When InSiGe2C3N (space group Pm) is calculated with r2SCAN+D3(BJ)-ATM, the ΔH_f is 0.10 eV per atom.
We ran HSE06 on CoRu7Mo2 (space group P3m1) (remark: doubtful) and found that its V/N is 13.6 A^3/atom.
When SnPb3MgTe5 (space group R3m) (R3m order with 7% unlike pairs) is calculated with MACE-MPA-0 (machine-learned potential), the ΔH_f is -0.47 eV per atom.
When RbCsH2Cl4 (space group I422) is calculated with r2SCAN, the m_e* is 0.44 mₑ.
We ran MS0 on AgNi2Sb (space group P4/mmm) and found that its ΔH_f is 0.06 eV per atom.
We ran HSE06 on SnNa2Cl4 (space group Cmmm) (remark: doubtful: it includes the strain energy of another functional's geometry) and found that its ΔH_f is -1.50 eV per atom.
When KNaPH (space group P3m1) is calculated with HSE06, the V/N is 23.2 A^3/atom.
When α-zinc pyrovanadate (at 3 GPa) is calculated with PBEsol, the hole eff. mass (directional harmonic avg.) is 1.845 mₑ.